Compound; System; Functional; Remark; Infrared band strength per cell, summed over the two in-plane axes [km/mol]
α-cristobalite SiO2(101) with 4.9 single silanols per nm²; "band of the bend of OH bonded to Si (mixed with the symmetric Si-O stretch of OH bonded to Si; the 3rd highest in wavenumber of 3 such; one mode per cell) at the reacting site after the step Si-O-H* + HfCl4 → Si-O-HfCl3* + HCl (earlier: SiCl4 binds at O-H and loses Cl as HCl, then H2O replaces the grafted group's Cl with OH, releasing HCl (three times)), 1.6 nm² cell"; GGA-PBEsol; "not checked against measurements; the product may have lower forms; rough, from few k-points"; 220